Q: What does DFT-r2SCAN give for TaHfCrC3 [Imm2, No. 44]?
A: The net magnetic moment μ is 0.4 Bohr magnetons per atom.